First-principles data

CrB-type MoB by r2SCAN meta-GGA => net moment 0.00 μB per atom